Crystal & Symmetry & Case & Method & Remark & Result \\
\hline
hexagonal Ru3Ga & P63/mmc, #194 & - & HISS & doubtful: the average over energy may be far from the value at the Fermi level itself, and can even change the other way & density of states within about 0.4 eV of the Fermi level 0.841 states/eV per atom \\
cubic ScZrRu2 & Fm-3m, #225 & neutral Va_Sc, 32-atom cell & GGA-PBEsol & - & density of states within about 0.4 eV of the Fermi level 0.664 states/eV per atom \\
trigonal Hf2NbC3 & P-3m1, #164 & Ti_Hf, 1 in 8 & vdW-DF-cx & - & density of states within about 0.4 eV of the Fermi level 0.260 states/eV per atom \\
Co2Cu5 & R-3m & - & vdW-DF-cx & - & density of states within about 0.4 eV of the Fermi level 0.544 states/eV per atom; spin polarisation near the Fermi level -39.63 %; largest spin moment on one atom 1.572 μB \\
trigonal Ag2IrF6 & P-31m, #162 & Pb_Ag, 1 in 6 & LDA & - & density of states within about 0.4 eV of the Fermi level 0.680 states/eV per atom; spin polarisation near the Fermi level -28.19 %; largest spin moment on one atom 0.500 μB \\
trigonal Zr2CN & P3m1, #156 & - & LDA & - & density of states within about 0.4 eV of the Fermi level 0.256 states/eV per atom \\
trigonal Sr3FeCu2O9 & P-3, #147 & - & GGA-PBEsol & - & density of states within about 0.4 eV of the Fermi level 0.564 states/eV per atom; spin polarisation near the Fermi level -19.83 %; largest spin moment on one atom 2.276 μB \\
quadruple perovskite LaRu4Cu3O12 & - & P_O, 1 in 24 & GGA-PBEsol & - & density of states within about 0.4 eV of the Fermi level 0.713 states/eV per atom \\